DFT results

According to r2SCAN+rVV10, K2Ca2YCu4Sn4 in #166 has a ρ of 4.47 g/cm3, a cohesive energy of 3.52 eV per atom and a density of states at the Fermi level of 0.628 per eV per atom.